Crystal & Space group & System & Method & Remark & Result & experimental value \\
\hline
rhombohedral Hf$_{2}$TiMoN$_{4}$ & No. 160 & - & DFT-PBE & - & density of states within about 0.2 eV of the Fermi level 0.468 states/eV per atom & - \\
orthorhombic MnFePtNi & No. 47 & uniaxially strained by +1.6% along [100] & DFT-r2SCAN & - & density of states within about 0.2 eV of the Fermi level 0.525 states/eV per atom; mean Fermi velocity 4.748 10⁵ m/s; spin polarisation near the Fermi level -38.95 %; largest spin moment on one atom 3.829 μB & - \\
orthorhombic Mn$_{2}$PtNi & No. 47 & biaxially strained by +1.5% in the (001) plane & DFT (LDA) & doubtful & density of states within about 0.2 eV of the Fermi level 1.341 states/eV per atom; mean Fermi velocity 2.135 10⁵ m/s; energy relative to the unstrained cell 8.837 meV/atom; mean in-plane stress, positive in tension 8.361 GPa & - \\
orthorhombic Zr$_{4}$Cu$_{4}$HgGe & No. 65 & biaxially strained by -0.5% in the (010) plane & DFT-PBEsol & - & density of states within about 0.2 eV of the Fermi level 0.760 states/eV per atom; energy relative to the unstrained cell 0.527 meV/atom; mean in-plane stress, positive in tension -0.996 GPa & - \\
orthorhombic NbW & No. 65 & +1.5% [010] uniaxial strain, lateral dimensions fixed & optB88-vdW & - & density of states within about 0.2 eV of the Fermi level 0.636 states/eV per atom; mean Fermi velocity 7.460 10⁵ m/s; energy relative to the unstrained cell 3.965 meV/atom; uniaxial stress, positive in tension 4.673 GPa & - \\
CsCl-type NbRu & - & - & LDA+SOC & - & density of states within about 0.2 eV of the Fermi level 1.532 states/eV per atom; mean Fermi velocity 3.276 10⁵ m/s & - \\
CoNi3Si4 & R3 & - & DFT-PBE & - & density of states within about 0.2 eV of the Fermi level 0.275 states/eV per atom & - \\
monoclinic NiCu$_{5}$ & No. 12 & - & vdW-DF & - & density of states within about 0.2 eV of the Fermi level 0.463 states/eV per atom & - \\
MoReS$_{4}$ & - & two-dimensional structure & DFT (LDA) & - & density of states within about 0.2 eV of the Fermi level 0.549 states/eV per atom & - \\
bcc wolfram & - & - & revPBE & - & density of states within about 0.2 eV of the Fermi level 0.444 states/eV per atom; mean Fermi velocity 7.941 10⁵ m/s; shear modulus (Hill average) 146.1 GPa; Young's modulus (Hill average) 376.7 GPa; elastic constant C11 501.9 GPa; elastic constant C12 195.3 GPa & shear modulus = 157 GPa (polycrystal, 298 K, typical value, isotropic), Young's modulus = 410 GPa (wire), C11 = 522.39 GPa (cubic, single crystal, 297 K), C12 = 205.8 GPa (single crystal, 293 K, ultrasonic) \\
YMn₂Ge₂C & P4/mmm & [100], [001] shear strain component = +1.5% & DFT-PBE & - & density of states within about 0.2 eV of the Fermi level 0.636 states/eV per atom; spin polarisation near the Fermi level -21.96 %; largest spin moment on one atom 0.631 μB; energy relative to the unstrained cell 0.782 meV/atom; shear stress 1.188 GPa & - \\
tetragonal MgIn$_{3}$ & No. 123 & P4/mmm before relaxation & MS2 & - & density of states within about 0.2 eV of the Fermi level 0.455 states/eV per atom & - \\
D022 tantalum trialuminide & No. 139 & - & DFT-PBE & - & density of states within about 0.2 eV of the Fermi level 0.164 states/eV per atom; mean Fermi velocity 3.460 10⁵ m/s; shear modulus (Hill average) 103.6 GPa; Young's modulus (Hill average) 246.6 GPa; elastic constant C11 248.8 GPa; elastic constant C12 96.67 GPa & - \\
Hg2SSe & R-3m & - & DFT-PBE & - & density of states within about 0.2 eV of the Fermi level 0.527 states/eV per atom; mean Fermi velocity 4.815 10⁵ m/s & - \\
CsCl-type TiCo & - & - & PW91 & - & density of states within about 0.2 eV of the Fermi level 0.977 states/eV per atom; mean Fermi velocity 3.322 10⁵ m/s; spin polarisation near the Fermi level 31.55 %; largest spin moment on one atom 0.854 μB & - \\
rocksalt niobium(III) nitride & - & 7.5 GPa & DFT-PBE & doubtful & density of states within about 0.2 eV of the Fermi level 0.441 states/eV per atom & - \\
hexagonal SrVS$_{3}$ & No. 194 & - & DFT (LDA) & - & density of states within about 0.2 eV of the Fermi level 0.726 states/eV per atom; spin polarisation near the Fermi level 78.89 %; largest spin moment on one atom 0.740 μB & - \\
rhombohedral AsGaSe$_{2}$Te & No. 160 & - & DFT (LDA) & - & density of states within about 0.2 eV of the Fermi level 0.122 states/eV per atom & - \\
SnGe & Fmmm & - & DFT-PBE & - & density of states within about 0.2 eV of the Fermi level 0.401 states/eV per atom; mean Fermi velocity 8.822 10⁵ m/s & - \\
orthorhombic NbW$_{4}$ & No. 69 & - & WC & - & density of states within about 0.2 eV of the Fermi level 0.416 states/eV per atom & - \\
rhombohedral NaAg$_{4}$Sb$_{2}$ & No. 166 & - & r²SCAN+rVV10 & - & density of states within about 0.2 eV of the Fermi level 0.277 states/eV per atom & - \\
α-elemental tin & No. 227 & +1.6% [001] uniaxial strain, lateral dimensions fixed & LDA (VWN)+SOC & - & density of states within about 0.2 eV of the Fermi level 0.112 states/eV per atom & - \\
WMo4 & Fmmm & +5.4% shear strain between [001] and [010] & rev-vdW-DF2 & - & density of states within about 0.2 eV of the Fermi level 0.616 states/eV per atom & - \\
AgGaSSe & - & two-dimensional structure & DFT-PBE & - & density of states within about 0.2 eV of the Fermi level 0.741 states/eV per atom & - \\